Formula & Space group & Case & Functional & Remark & Result \\
\hline
MnBiO4 & I41/amd & (110) surface, 5.1 Å film & r2SCAN meta-GGA & - & net magnetic moment 0.33 μB per atom \\
Hf4Ti2Si3Ge & Cm & - & MACE-MPA-0 (machine-learned potential) & - & volume 17.6 Å³ per atom \\
RuPdAs (ruthenium palladium arsenide) & F-43m & - & MS-B86bl & - & volume 15.7 Å³ per atom \\
intermetallic TaRuRhGa & I-4m2 & - & PET-OMAD-S (machine-learned potential) & - & elastic constant C44 107.6 GPa; Poisson's ratio (Hill average) 0.326; longitudinal speed of sound in a polycrystal 5.192 km/s; transverse speed of sound in a polycrystal 2.637 km/s; elastic Debye temperature 361.1 K \\
Ti2HfMoC4 (titanium hafnium molybdenum carbide) & C2/m & (010) surface plane, 6.2 Å film & r2SCAN+SOC & - & work function 3.90 eV \\
barium dioxide & Cmce & F-on-O substitution (F_O) (site 1 of 2), 1 in 16 & mTASK & - & net spin moment of the cell 1 μB; largest spin moment on one atom 0.416 μB \\
intermetallic Zr3PdCu2Al3 & P-62m & Au-on-Cu substitution (Au_Cu), 1 in 12 & r2SCAN+SOC & doubtful: it includes the strain energy of another functional's geometry & substitution energy -0.85 eV \\
(110) platinum digermanide surface & Pnnm & 4.2 Å film & GGA-PBEsol & - & surface energy 1.04 J/m² \\
(100) intermetallic TaW4Mo4 surface & I4/mmm & 14.2 Å film & HSE12s & - & density of states within about 0.2 eV of the Fermi level 0.617 states/eV per atom \\
Ta3NbMn2 & P4/mmm & (110) surface, 8.7 Å film & r2SCAN meta-GGA & - & density of states within about 0.2 eV of the Fermi level 0.977 states/eV per atom \\
KCeSe4 (potassium cerium selenide) & P4/nbm & (100) surface plane, 12.5 Å film & GGA-PBEsol & doubtful & density of states within about 0.2 eV of the Fermi level 1.371 states/eV per atom \\
Co2AlSi2 (cobalt aluminum silicide) & P-3m1 & Zn-on-Co substitution (Zn_Co), 1 in 12 & AM05 & doubtful: it includes the strain energy of another functional's geometry & substitution energy 2.16 eV \\
KLuO2 & R-3m & (11-20) surface, 10.1 Å film & GAM & - & electron affinity 1.55 eV \\
Tl4Ga4S6TeSe & Cm & - & HSE06 hybrid DFT & doubtful: it relaxed to a cell whose proportions differ from the given one's by over 8% & theoretical band gap 1.53 eV \\
LaScBi2O6 (lanthanum scandium bismuth oxide) & R3 & Si-on-Bi substitution (Si_Bi) (site 2 of 2), 1 in 6 & N12-SX & doubtful & net spin moment of the cell 0.500 μB; largest spin moment on one atom 0.028 μB \\
anhydrous calcium sulfate & I41/a & neutral missing Ca atom (v_Ca), 24-atom cell, from the pure elements & r2SCAN+D3(BJ) & - & formation energy 11.66 eV \\